First-principles data

Formula; Symmetry; Theory; Cu2ZnGeS2Te2–Cu2ZnGeS2Se2 mixing energy (C2 endmembers as reference) [meV atom⁻¹]
Cu2ZnGeS2TeSe; #1; HSE06; 7.154
Cu4Zn2Ge2S4Te3Se; P1; r²SCAN; 6.762